Simulation summary

Compound & Symmetry & Method & Cell volume per atom [Å3/atom] \\
\hline
Sr2CdGe2OS6 & P-421m & r²SCAN+D4 & 24 \\